Computed values

Compound & Case & Method & Remark & Isotropic hyperfine constant a of yttrium-89 [MHz] & ⁸⁹Y dipolar hyperfine coupling constant T (A∥ = A$_{iso}$ + 2T) [MHz] \\
\hline
cubic yttrium sesquioxide & pair made of N on the O site and N on the O site, charge +3, spin 1/2, about C1 symmetry, nucleus: Y with 4 O at 2.15 to 2.19 Å and 2 N at 2.42 Å, 2.42 Å from the atom with the most spin & hybrid DFT (HSE06) & the isotropic part lacks core polarization & 9.32 & -4.63 \\